First-principles data

According to harmonic transition-state theory on optB88-vdW//rev-vdW-DF2, the reaction Ir(chd)* + O* → Ir* + cyclo[CH(O)CHCH2CH2CHCH]* on Ir(111) (chd: 1,3-cyclohexadiene) (remark: the same calculation in rev-vdW-DF2 missed its lab check on barriers; the saddle is only one stage's, and another may be higher; a much lower path may exist; DFT didn't follow the whole path) has a log10 of the forward reaction rate per site in s⁻¹ at unit coverages and 200 °C of -11.1, a log10 of the forward reaction rate per site in s⁻¹ at unit coverages and 300 °C of -7.2, a log10 of the forward reaction rate per site in s⁻¹ at unit coverages and 400 °C of -4.4 and a log10 of the backward rate constant in site⁻¹ s⁻¹ at 300 °C and unit coverages of 4.1. According to harmonic transition-state theory on r2SCAN+rVV10//rev-vdW-DF2, the reaction MoF2* → MoF* + F* on Mo(110) precovered with 6.2 I per nm² (1.12 nm² cell) (remark: the same calculation in rev-vdW-DF2 missed its lab check on clean surfaces' barriers; the saddle has no imaginary mode on a rigid slab) has a base-10 logarithm of the forward reaction rate constant in s⁻¹ at 200 °C of 8.0, a base-10 logarithm of the forward reaction rate constant in s⁻¹ at 300 °C of 8.9, a base-10 logarithm of the forward reaction rate constant in s⁻¹ at 400 °C of 9.5 and a log10 of the backward rate constant in site⁻¹ s⁻¹ at 300 °C and unit coverages of 7.3. At the harmonic transition-state theory on r2SCAN+rVV10//rev-vdW-DF2 level, the reaction CH3CH* + O* → CH2CH* + OH* on Rh(111) (remark: the same calculation in rev-vdW-DF2 missed its lab check on barriers; the slab's lower magnetic state isn't used) shows a log10 of the forward reaction rate per site in s⁻¹ at unit coverages and 200 °C of -1.7, a log10 of the forward reaction rate per site in s⁻¹ at unit coverages and 300 °C of 0.8, a log10 of the forward reaction rate per site in s⁻¹ at unit coverages and 400 °C of 2.6 and a log10 of the backward rate constant in site⁻¹ s⁻¹ at 300 °C and unit coverages of 1.8. According to harmonic transition-state theory on rev-vdW-DF2, the reaction Mo(N(CH3)2)2* → Mo(CH3NCH2)(N(CH3)2)* + H* on Si-terminated tetragonal MoSi2(112) (remark: this method missed its lab check on barriers; the barrier may be too low, as DFT didn't follow the whole path) has a base-10 logarithm of the forward reaction rate constant in s⁻¹ at 200 °C of 7.1, a base-10 logarithm of the forward reaction rate constant in s⁻¹ at 300 °C of 8.1, a base-10 logarithm of the forward reaction rate constant in s⁻¹ at 400 °C of 8.8 and a log10 of the backward rate constant in site⁻¹ s⁻¹ at 300 °C and unit coverages of 8.1. According to harmonic transition-state theory on optB88-vdW//rev-vdW-DF2, side-chain bond scission in cyclo[C(C(CH2)(CH3))CHCHC(CH3)CHCH]* to form cyclo[C(C(CH)(CH3))CHCHC(CH3)CHCH]* and H* on Ru(0001) (remark: the same calculation in rev-vdW-DF2 missed its lab check on barriers) has a base-10 logarithm of the forward reaction rate constant in s⁻¹ at 200 °C of 9.0, a base-10 logarithm of the forward reaction rate constant in s⁻¹ at 300 °C of 9.7, a base-10 logarithm of the forward reaction rate constant in s⁻¹ at 400 °C of 10.3, a log10 of the backward rate constant in site⁻¹ s⁻¹ at 300 °C and unit coverages of 7.4 and a log10 of the reaction probability per gas-surface collision at 300 °C of 0.0. At the harmonic transition-state theory on rev-vdW-DF2 level, the reaction Hf(HI)N* → HfN* + HI* on Hf/N-terminated HfN(100) (remark: this method missed its lab check on barriers; the program warned about an electronic state; freeing the products takes more than this barrier; the saddle is mainly another motion than the bond's breaking; a reactant or product has no intact minimum) shows a base-10 logarithm of the forward reaction rate constant in s⁻¹ at 200 °C of 9.3, a base-10 logarithm of the forward reaction rate constant in s⁻¹ at 300 °C of 9.9 and a base-10 logarithm of the forward reaction rate constant in s⁻¹ at 400 °C of 10.2. According to harmonic transition-state theory on RPBE//rev-vdW-DF2, the formation of SiI* and iPr-amd* from SiIN(C(CH3)(NCH(CH3)2))(CH(CH3)2)* on the CoSi(100) surface terminated by Co and Si atoms (iPr-amd: N,N'-diisopropylacetamidinate) (remark: no saddle, as the path falls straight to the products) has a base-10 logarithm of the forward reaction rate constant in s⁻¹ at 200 °C of 9.8, a base-10 logarithm of the forward reaction rate constant in s⁻¹ at 300 °C of 10.3, a base-10 logarithm of the forward reaction rate constant in s⁻¹ at 400 °C of 10.7 and a log10 of the backward rate constant in site⁻¹ s⁻¹ at 300 °C and unit coverages of 4.1. At the harmonic transition-state theory on optB88-vdW//rev-vdW-DF2 level, the reaction CH3NH* → CH2NH* + H* on W(110) (remark: the same calculation in rev-vdW-DF2 missed its lab check on barriers) shows a base-10 logarithm of the forward reaction rate constant in s⁻¹ at 200 °C of 6.3, a base-10 logarithm of the forward reaction rate constant in s⁻¹ at 300 °C of 7.4, a base-10 logarithm of the forward reaction rate constant in s⁻¹ at 400 °C of 8.2 and a log10 of the backward rate constant in site⁻¹ s⁻¹ at 300 °C and unit coverages of 1.8. At the harmonic transition-state theory on rev-vdW-DF2 level, the reaction Ti(cyclo[CCHCHCHCH])* → Ti* + cyclo[CCHCHCHCH]* on Si-terminated C54-TiSi2(111) (remark: this method missed its lab check on barriers) shows a base-10 logarithm of the forward reaction rate constant in s⁻¹ at 200 °C of -11.0, a base-10 logarithm of the forward reaction rate constant in s⁻¹ at 300 °C of -6.6 and a base-10 logarithm of the forward reaction rate constant in s⁻¹ at 400 °C of -3.6. According to harmonic transition-state theory on r2SCAN+rVV10//rev-vdW-DF2, the reaction cyclo[CH2CH2CHCHCH]* → CpH* + H* on Ru/Si-terminated CsCl-type RuSi(110) (remark: the same calculation in rev-vdW-DF2 missed its lab check on barriers) has a base-10 logarithm of the forward reaction rate constant in s⁻¹ at 200 °C of 7.3, a base-10 logarithm of the forward reaction rate constant in s⁻¹ at 300 °C of 8.4, a base-10 logarithm of the forward reaction rate constant in s⁻¹ at 400 °C of 9.2 and a log10 of the backward rate constant in site⁻¹ s⁻¹ at 300 °C and unit coverages of 7.0. At the harmonic transition-state theory on RPBE//rev-vdW-DF2 level, the reaction CH3CH2CH3* → CH3CH2CH2* + H* on Si-terminated IrSi(011) (axes b < a < c) (remark: the reactant is unbound in this method, so this means little) shows a base-10 logarithm of the forward reaction rate constant in s⁻¹ at 200 °C of -0.8, a base-10 logarithm of the forward reaction rate constant in s⁻¹ at 300 °C of 1.4 and a base-10 logarithm of the forward reaction rate constant in s⁻¹ at 400 °C of 2.9. At the harmonic transition-state theory on r2SCAN+rVV10//rev-vdW-DF2 level, MoO(OH)Cl2* → MoOCl2* + OH* on Si-terminated Mo3Si(110) (remark: the same calculation in rev-vdW-DF2 missed its lab check on barriers) shows a base-10 logarithm of the forward reaction rate constant in s⁻¹ at 200 °C of 8.3, a base-10 logarithm of the forward reaction rate constant in s⁻¹ at 300 °C of 9.2, a base-10 logarithm of the forward reaction rate constant in s⁻¹ at 400 °C of 9.8 and a log10 of the backward rate constant in site⁻¹ s⁻¹ at 300 °C and unit coverages of 8.7. At the harmonic transition-state theory on optB88-vdW//rev-vdW-DF2 level, the reaction Nb(N(CH3)2)* → Nb(CH3NCH2)* + H* on Si-terminated NbSi2(10-12) (remark: the same calculation in rev-vdW-DF2 missed its lab check on barriers; the barrier may be too low, as DFT didn't follow the whole path) shows a base-10 logarithm of the forward reaction rate constant in s⁻¹ at 200 °C of 3.0, a base-10 logarithm of the forward reaction rate constant in s⁻¹ at 300 °C of 4.7, a base-10 logarithm of the forward reaction rate constant in s⁻¹ at 400 °C of 5.9 and a log10 of the backward rate constant in site⁻¹ s⁻¹ at 300 °C and unit coverages of 6.2. At the harmonic transition-state theory on RPBE//rev-vdW-DF2 level, the reaction Ti(N(CH3)2)2(NH3)(Cp)* → Ti(N(CH3)2)2(Cp)* + NH3* on N/Ti-terminated TiN(100) shows a base-10 logarithm of the forward reaction rate constant in s⁻¹ at 200 °C of 7.6, a base-10 logarithm of the forward reaction rate constant in s⁻¹ at 300 °C of 8.2, a base-10 logarithm of the forward reaction rate constant in s⁻¹ at 400 °C of 8.7 and a log10 of the backward rate constant in site⁻¹ s⁻¹ at 300 °C and unit coverages of 0.7. At the harmonic transition-state theory on optB88-vdW//rev-vdW-DF2 level, the reaction SiClCH2CHCH2* → CH2CHCH2* + SiCl* on Si-terminated CoSi2(111) (remark: the same calculation in rev-vdW-DF2 missed its lab check on barriers) shows a base-10 logarithm of the forward reaction rate constant in s⁻¹ at 200 °C of 2.5, a base-10 logarithm of the forward reaction rate constant in s⁻¹ at 300 °C of 4.5, a base-10 logarithm of the forward reaction rate constant in s⁻¹ at 400 °C of 6.0 and a log10 of the backward rate constant in site⁻¹ s⁻¹ at 300 °C and unit coverages of 6.3. At the harmonic transition-state theory on r2SCAN+rVV10//rev-vdW-DF2 level, the reaction CCC* → C2* + C* on Si-terminated MnP-type RhSi(011) (axes b < a < c) (remark: the same calculation in rev-vdW-DF2 missed its lab check on barriers) shows a base-10 logarithm of the forward reaction rate constant in s⁻¹ at 200 °C of -11.8, a base-10 logarithm of the forward reaction rate constant in s⁻¹ at 300 °C of -7.5, a base-10 logarithm of the forward reaction rate constant in s⁻¹ at 400 °C of -4.4 and a log10 of the backward rate constant in site⁻¹ s⁻¹ at 300 °C and unit coverages of -1.3. At the harmonic transition-state theory on RPBE//rev-vdW-DF2 level, HCHO(ads) → CH2(ads) + O(ads) on Si-terminated NiSi2(111) shows a base-10 logarithm of the forward reaction rate constant in s⁻¹ at 200 °C of 2.9, a base-10 logarithm of the forward reaction rate constant in s⁻¹ at 300 °C of 4.8, a base-10 logarithm of the forward reaction rate constant in s⁻¹ at 400 °C of 6.1, a log10 of the backward rate constant in site⁻¹ s⁻¹ at 300 °C and unit coverages of 4.4 and a log10 of the reaction probability per gas-surface collision at 300 °C of -5.2. According to harmonic transition-state theory on optB88-vdW//rev-vdW-DF2, the reaction Al(MeCp)(CH3)2* → Al(MeCp)(CH3)* + CH3* on Al/Sc-terminated Al3Sc(111) (remark: the same calculation in rev-vdW-DF2 missed its lab check on barriers) has a base-10 logarithm of the forward reaction rate constant in s⁻¹ at 200 °C of 7.2, a base-10 logarithm of the forward reaction rate constant in s⁻¹ at 300 °C of 8.1, a base-10 logarithm of the forward reaction rate constant in s⁻¹ at 400 °C of 8.7, a log10 of the backward rate constant in site⁻¹ s⁻¹ at 300 °C and unit coverages of 8.5 and a log10 of the reaction probability per gas-surface collision at 300 °C of 0.0. According to harmonic transition-state theory on r2SCAN+rVV10//rev-vdW-DF2, splitting of CH3CH(C)NCHCNCCH* into co-products CH3CH(C)NCHCNC* and CH* on the (111) face of nickel (remark: the same calculation in rev-vdW-DF2 missed its lab check on barriers; the saddle has no imaginary mode on a rigid slab; the surface itself rearranges) has a base-10 logarithm of the forward reaction rate constant in s⁻¹ at 200 °C of 3.4, a base-10 logarithm of the forward reaction rate constant in s⁻¹ at 300 °C of 5.0, a base-10 logarithm of the forward reaction rate constant in s⁻¹ at 400 °C of 6.1 and a log10 of the backward rate constant in site⁻¹ s⁻¹ at 300 °C and unit coverages of 3.0. At the harmonic transition-state theory on rev-vdW-DF2 level, the reaction CCCCC* → CCC* + C2* on Al-terminated RuAl(100) (remark: this method missed its lab check on barriers) shows a base-10 logarithm of the forward reaction rate constant in s⁻¹ at 200 °C of -2.9, a base-10 logarithm of the forward reaction rate constant in s⁻¹ at 300 °C of -0.2, a base-10 logarithm of the forward reaction rate constant in s⁻¹ at 400 °C of 1.8 and a log10 of the backward rate constant in site⁻¹ s⁻¹ at 300 °C and unit coverages of 7.3. At the harmonic transition-state theory on RPBE//rev-vdW-DF2 level, the reaction TiBr4* + SiCl3* → TiBr3* + SiBrCl3* on Si-terminated TiSi(210) (axes b < c < a) (remark: close to its periodic image, so may depend on the cell's size; a lower path, on which other bonds change too, may exist; the barrier may be too low, as DFT didn't follow the whole path) shows a log10 of the forward reaction rate per site in s⁻¹ at unit coverages and 200 °C of -10.1, a log10 of the forward reaction rate per site in s⁻¹ at unit coverages and 300 °C of -6.3, a log10 of the forward reaction rate per site in s⁻¹ at unit coverages and 400 °C of -3.6 and a log10 of the backward rate constant in site⁻¹ s⁻¹ at 300 °C and unit coverages of -0.4. At the harmonic transition-state theory on r2SCAN+rVV10//rev-vdW-DF2 level, CH3N(CH3)CH2C(CH3)O(a) → CH3N(CH3)CH2C(CH2)O(a) + H(a) on the Cu(111) facet (remark: the same calculation in rev-vdW-DF2 missed its lab check on barriers) shows a base-10 logarithm of the forward reaction rate constant in s⁻¹ at 200 °C of 4.8, a base-10 logarithm of the forward reaction rate constant in s⁻¹ at 300 °C of 6.0, a base-10 logarithm of the forward reaction rate constant in s⁻¹ at 400 °C of 6.9, a log10 of the backward rate constant in site⁻¹ s⁻¹ at 300 °C and unit coverages of 5.4 and a log10 of the reaction probability per gas-surface collision at 300 °C of -2.0. At the harmonic transition-state theory on rev-vdW-DF2 level, the surface dissociation step CHOH* + * → COH* + H* on Ni/Si-terminated NiSi(111) (remark: this method missed its lab check on barriers) shows a base-10 logarithm of the forward reaction rate constant in s⁻¹ at 200 °C of 4.3, a base-10 logarithm of the forward reaction rate constant in s⁻¹ at 300 °C of 6.0, a base-10 logarithm of the forward reaction rate constant in s⁻¹ at 400 °C of 7.1 and a log10 of the backward rate constant in site⁻¹ s⁻¹ at 300 °C and unit coverages of 6.0. According to harmonic transition-state theory on r2SCAN+rVV10//rev-vdW-DF2, the splitting of adsorbed Ta(NH2)F2 into adsorbed Ta(NH)F2 and one hydrogen adatom on the nitrogen-terminated (10-11) plane of epsilon-phase TaN (remark: the same calculation in rev-vdW-DF2 missed its lab check on barriers) has a base-10 logarithm of the forward reaction rate constant in s⁻¹ at 200 °C of 1.9, a base-10 logarithm of the forward reaction rate constant in s⁻¹ at 300 °C of 3.8, a base-10 logarithm of the forward reaction rate constant in s⁻¹ at 400 °C of 5.2 and a log10 of the backward rate constant in site⁻¹ s⁻¹ at 300 °C and unit coverages of -6.8.